CuHg2AlTe4 (I-42m, tetragonal), temperature: 300 by r²SCAN → lattice thermal conductivity along the most conductive direction at 300 K (BTE, r2SCAN) 1.73 W/mK, isotopically pure average lattice thermal conductivity at 300 K (r2SCAN, BTE) 1.51 W/mK, 4ph scattering rate Γ_4ph normalised by the total rate for heat-carrying modes at 300 K (BTE with r2SCAN force constants) 26.0 %, thermal-conductivity-weighted median phonon mean free path at 300 K from r2SCAN BTE calculations 31.5 nm, BTE-calculated LTC along the a axis at 300 K using r2SCAN 1.73 W/mK, κ_L along b at 300 K (r2SCAN, phonon BTE) 1.73 W/mK
ZnGa2GeN4 (I-4, tetragonal), temperature: 300 by r²SCAN → lattice thermal conductivity along the most conductive direction at 300 K (BTE, r2SCAN) 87.96 W/mK, isotopically pure average lattice thermal conductivity at 300 K (r2SCAN, BTE) 98.01 W/mK, 4ph scattering rate Γ_4ph normalised by the total rate for heat-carrying modes at 300 K (BTE with r2SCAN force constants) 3.4 %, thermal-conductivity-weighted median phonon mean free path at 300 K from r2SCAN BTE calculations 373.3 nm, BTE-calculated LTC along the a axis at 300 K using r2SCAN 87.96 W/mK, κ_L along b at 300 K (r2SCAN, phonon BTE) 87.96 W/mK
Ag6Cd3Sb4Se9S3 (R3), temperature: 300 by r²SCAN → lattice thermal conductivity along the most conductive direction at 300 K (BTE, r2SCAN) 0.36 W/mK, isotopically pure average lattice thermal conductivity at 300 K (r2SCAN, BTE) 0.35 W/mK, 4ph scattering rate Γ_4ph normalised by the total rate for heat-carrying modes at 300 K (BTE with r2SCAN force constants) 28.6 %, thermal-conductivity-weighted median phonon mean free path at 300 K from r2SCAN BTE calculations 26.4 nm, BTE-calculated LTC along the a axis at 300 K using r2SCAN 0.36 W/mK, κ_L along b at 300 K (r2SCAN, phonon BTE) 0.36 W/mK
ScSiSe3 (P-31m, trigonal), temperature: 300 by r2SCAN+rVV10 → lattice thermal conductivity along the most conductive direction at 300 K (BTE, r2SCAN) 10.78 W/mK, isotopically pure average lattice thermal conductivity at 300 K (r2SCAN, BTE) 8.00 W/mK, 4ph scattering rate Γ_4ph normalised by the total rate for heat-carrying modes at 300 K (BTE with r2SCAN force constants) 5.0 %, thermal-conductivity-weighted median phonon mean free path at 300 K from r2SCAN BTE calculations 78.7 nm, BTE-calculated LTC along the a axis at 300 K using r2SCAN 10.78 W/mK, κ_L along b at 300 K (r2SCAN, phonon BTE) 10.78 W/mK